DFT results

[r2SCAN meta-GGA] double perovskite Ba2ZnMoO6: computed energy band gap = 2.58 eV
[HSE06 hybrid DFT] Cs2AgTaS4 (P-1): computed energy band gap = 3.19 eV
[r2SCAN+rVV10] Ag2 Hg1 Se2 (P-3m1): computed energy band gap = 0.00 eV
[HSE06 hybrid DFT] strontium azide (Fddd): computed energy band gap = 4.96 eV
[r2SCAN+rVV10] sodium lanthanum sulfide (P-3m1): computed energy band gap = 2.89 eV
[HSEsol] BaHgO2 (P-31m): computed energy band gap = 3.29 eV
[DD-r2SCANH with spin-orbit coupling] Cs2 O11 P4 (P1): computed energy band gap = 9.79 eV
[r2SCAN meta-GGA] HgMoO4 (C2/c): computed energy band gap = 2.57 eV
[HSE06 hybrid DFT] Br2 Li4 Pd1 (R-3m): computed energy band gap = 0.98 eV
[r2SCAN meta-GGA] Ba3 O3 Si1 (I-42m): computed energy band gap = 0.91 eV
[HSE06 hybrid DFT] Rb3Sb7 (R3m): computed energy band gap = 1.13 eV
[r2SCAN+U] Cu1 Fe1 O5 V1 (C2/c): computed energy band gap = 1.32 eV